Computed values

PBE0@PBE run on germanium monophosphide, 2D sheet, -0.5% in-plane biaxial strain finished: calculated minimum direct energy gap = 3.251 eV
DFT (r2SCAN) run on WMoS4 [R3m], +2.25% biaxial strain in the (0001) plane finished: hole effective mass m_h* harmonically averaged over directions = 0.549 m0
DFT (LDA) run on InNaO6Si2 [C2/c] (remark: doubtful: it includes the strain energy of another functional's geometry) finished: ΔH_f = -2.73 eV per atom
DFT (PBEsol) run on GaIn2N3 [Cm], -1.5% biaxial strain in (010), no Poisson relaxation finished: hole effective mass m_h* harmonically averaged over directions = 0.151 m0, strain energy per atom = 7.435 meV atom⁻¹, ⟨σ_∥⟩ (tension positive) = -5.605 GPa
DFT (PBE) run on Al4NP3 [Amm2] finished: lowest Γ-point phonon frequency excluding acoustic modes (imaginary reported as negative) = 101.1 cm⁻¹
DFT (PBEsol) run on Mo4Re [C2/m], (001) plane strained biaxially by +0.5% (remark: doubtful) finished: strain energy per atom = 0.995 meV atom⁻¹
DFT (PBE) run on 15R-ZnS [R3m], -2% biaxial strain in the (0001) plane finished: m_e* = 0.17 m0 [measured: unstrained ZnS (phase not stated): electron mass = 0.28 m_e (at Γ)]
DFT (PBE) run on GeN8Si2SnZn4 [P1], ε = -3% along [100], all other strain components zero finished: mean nearest-neighbour (NN) spacing = 1.852 Å, shortest Sn–neighbor distance in the first coordination shell = 2.018 Å, maximum distance from Sn to its first-shell neighbors = 2.059 Å
DFT (PBEsol) run on K2NbBiO6 [Fm-3m] finished: ΔH_f = -1.91 eV per atom
DFT (LDA) run on Sn3Zn [P6_3/mmc] finished: ΔH_f = 0.15 eV per atom
PET-OMat-S (machine-learned potential) run on Nb2SeS [P-6m2] finished: cell volume per atom = 16.8 Å3/atom
DFT (PBE) run on FeTe2Zr6 [P-62m], ε = +3% along [1-100], all other strain components zero finished: DOS within ~0.2 eV of E_F = 0.794 states/eV per atom
WC run on BaCoOS [Cmcm], (100) plane strained biaxially by +1% finished: magnetization M = 0.75 Bohr magnetons per atom
WC run on zinc aluminum selenide, 2D sheet (remark: doubtful) finished: E_vac − E_F = 3.10 eV
PBE+D3(BJ) run on ReS4Sn [P-6m2] finished: DOS within ~0.2 eV of E_F = 0.379 states/eV per atom
GLLB-SC run on Sn2TiGeS4Se4 [C2] finished: calculated minimum direct energy gap = 2.063 eV